{"formula": "C2H6N10O2", "sg": "P-1", "case": "-2% biaxial strain in the (001) plane", "xc": "rVV10", "strain energy [meV/atom]": 1.647, "⟨σ∥⟩ (tension positive) [GPa]": -1.618}